compound & symmetry & case & theory & result \\
\hline
RuScCa$_2$O$_6$ & P2$_1$/c & bands: r2scan, kelvin: 600 & r²SCAN+DMFT on the frontier bands at 600 K, paramagnetic & PM-phase bandgap E$_g$ with the frontier bands treated in DMFT 2.6 eV; persistent local magnetic moment along one axis in the paramagnetic state (frontier-band DMFT) 3 μB \\
SnZnSbP & Cc & - & r²SCAN+rVV10 & enthalpy of formation -0.1 eV/atom \\
CdCrO$_5$P & C2/c & - & HSE06 hybrid DFT & theoretical smallest valence-to-conduction band separation at the same k-point 3.83 eV; crystallographic density D$_x$ 5.04 g/cc; energy relative to competing phases 39 meV/atom \\
Ga$_6$Pt$_7$Sc$_4$ & Im-3m & - & r2SCAN meta-GGA & G 89 GPa; Young's modulus (Y) 225 GPa \\